Simulation summary

crystal  space group  system  experiment  functional  remark  result
rhombohedral ordered Mg0.2Cd0.8Se  R3m, rhombohedral  -  -  PET-MAD-S 1.6 (machine-learned potential)  without LO-TO splitting  top zone-centre optical mode 308 cm-1
monoclinic CdSbO2F  P2_1/m, monoclinic  +0.5% biaxial strain in the (100) plane  -  rVV10  -  cell volume per atom 16.1 Å^3/atom
tetragonal Nb-Pt compound NbPt  P4/mmm, tetragonal  -  -  LDA  without LO-TO splitting  top zone-centre optical mode 197 cm-1
tetragonal ZrNbP (zirconium niobium phosphide)  I4/mmm, tetragonal  -  -  r2SCAN  -  lowest ω_opt(Γ) (< 0 if imaginary) 132.7 cm-1
monoclinic ordered In0.5Al0.25Ga0.25As0.5Sb0.5  Pm, monoclinic  +1.5% biaxial strain in the (001) plane  -  QSGW  -  calculated E_g (direct) 0.668 eV
CdIn2SiAs4  I-42m  -  -  PET-OMAD-S (machine-learned potential)  -  single-crystal elastic constant C44 35.90 GPa; Voigt-Reuss-Hill Poisson ratio ν_VRH 0.297; longitudinal wave speed c_L in a polycrystal 4.189 km/s; polycrystalline transverse sound velocity 2.252 km/s; Debye temperature from elastic wave velocities 252.9 K
rhombohedral Ga7P4As3  R3m, rhombohedral  -  -  EV93  -  harmonic mean of the directional hole effective masses 0.207 m0
rhombohedral Cd2Ni3Si (cadmium nickel silicide)  R-3m, rhombohedral  -  -  PBEsol  -  cell volume per atom 13.3 Å^3/atom
hexagonal ordered W0.5Mo0.5SSe  P-6m2, hexagonal  -  -  BEEF-vdW  -  lowest ω_opt(Γ) (< 0 if imaginary) 12.42 cm-1
trigonal SnSiC  P-3m1, trigonal  +1.5% uniaxial strain along [1-100]  -  SOGGA  -  density of states within about 0.2 eV of the Fermi energy 0.138 states/eV per atom; strain energy E_s 1.947 meV/atom; σ_uniaxial (tensile > 0) 2.495 GPa
rhombohedral ZnSiN2  R-3m, rhombohedral  -  -  GLLB-SC  -  harmonic mean of the directional hole effective masses 0.714 m0
Sc2CS  R3m  -  -  mBJ  -  calculated electronic band gap 0.84 eV
rhombohedral ordered Sr2PBr0.5I0.5  R-3m, rhombohedral  -  -  r2SCAN+SOC  -  cell volume per atom 33.4 Å^3/atom
tetragonal Ta-Cu-Ga compound Ta4CuGa  I422, tetragonal  -  -  PET-OMat-S (machine-learned potential)  -  bulk modulus B_0 189 GPa
monoclinic ordered TiS0.5Se1.5  Pm, monoclinic  -  -  rVV10  -  density of states within about 0.2 eV of the Fermi energy 0.272 states/eV per atom
orthorhombic HfSeH2  Pmn2_1, orthorhombic  -  -  HSE06  -  calculated E_g (direct) 0.828 eV
Pd3Si  Pm-3m  -  -  MACE-MPA-0 (machine-learned potential)  without LO-TO splitting  top zone-centre optical mode 240 cm-1
cubic Ti-Ir-Cu compound TiIrCu4  F-43m, cubic  -  -  HSE12  -  calculated electronic band gap 0.00 eV
rhombohedral FeLaO3  R-3c, rhombohedral  at 5 GPa  FeLaO3 (orthorhombic perovskite, Pnma) at ambient pressure: saturation moment per atom = 0.0088 μB (single crystal, in a saturating field, weak ferromagnetic moment of canted antiferromagnet, bulk)  HSE06  -  magnetization M 1.00 μB per atom
orthorhombic Hf2MoN3 (hafnium molybdenum nitride)  Immm, orthorhombic  -  -  PBEsol  -  Debye temperature from elastic wave velocities 456.4 K
LuScTa2O8  C2  -  -  PBEsol  -  bulk modulus B_0 173 GPa
trigonal CdSnF6 (cadmium tin fluoride)  P312, trigonal  -  -  PET-MAD-S 1.6 (machine-learned potential)  -  E_form -2.66 eV/atom
Fe2Ni3Au  P4/mmm  on the lattice of Fe2Ni3Cu  -  HSE06  -  density of states within about 0.2 eV of the Fermi energy 0.360 states/eV per atom; degree of spin polarisation around E_F -42.98 %; maximum atom-resolved spin moment 3.353 μB
In4P3N  R3m  -  -  r2SCAN  -  density of states within about 0.2 eV of the Fermi energy 0.045 states/eV per atom
rhombohedral Zn2GaBiO6 (zinc gallium bismuth oxide)  R3, rhombohedral  -  -  PBEsol+U+SOC  -  calculated E_g (direct) 0.680 eV
Cd3SbClI2  Pm  -  -  HSE12s  -  bulk modulus B_0 17 GPa
hexagonal LiBa2AgAs2 (lithium barium silver arsenide)  P-6m2, hexagonal  on the lattice of LiBa2AgP2  -  r2SCAN  -  mean nearest-neighbour (NN) spacing 2.866 Å; mean bond length between the As site and its 3 nearest neighbours 2.598 Å
hexagonal La2O3  -  -  -  r2SCAN  -  lowest ω_opt(Γ) (< 0 if imaginary) 102.2 cm-1; lattice thermal conductivity at 300 K, averaged over x, y and z 4.082 W m-1 K-1; phonon thermal conductivity κ_ph in the plane normal to c at 300 K 4.156 W m-1 K-1; c-axis lattice thermal conductivity at 300 K 3.936 W m-1 K-1; isotopically pure lattice thermal conductivity κ_pure at 300 K, averaged over x, y and z 4.083 W m-1 K-1
MnP-type SnPd  -  -  -  HSE06  -  lowest ω_opt(Γ) (< 0 if imaginary) 62.68 cm-1
tetragonal CsCaCl3 (cesium calcium chloride)  P4/mbm, tetragonal  -  CsCaCl3 (Pm-3m): refractive index = 1.603 (at 589 nm)  G0W0+BSE  -  lowest direct exciton binding energy 1.062 eV; refractive index n at 589 nm with electron-hole interaction 1.700
barium monoferrite (Fe2BaS4)  I4/m, tetragonal  -  -  PBEsol  -  E_form -1.01 eV/atom
tetragonal Hf2GaSb3 (hafnium gallium antimonide)  P-4m2, tetragonal  -  -  LDA  -  density of states within about 0.2 eV of the Fermi energy 0.356 states/eV per atom